Simulation summary

At the HSE06 level, In on Si's site next to Zn on Si's site in diamond cubic Si (space group Fd-3m) (charge 0, spin 1/2, about Cs symmetry, nucleus: Si with 3 Si at 2.33 to 2.37 Å and 1 Zn at 2.38 Å, with the most spin, mean of 2 alike) (remark: the cell is far too small for this state) shows an atomic spin population (Voronoi partitioning) of 0.115 electrons, a N$_s$↑ − N$_s$↓ in the atom's PAW sphere of 0.005 electrons, a l = 1 component of the spin population in the atom's PAW sphere of 0.050 electrons and a N$_d$↑ − N$_d$↓ in the atom's PAW sphere of 0.001 electrons.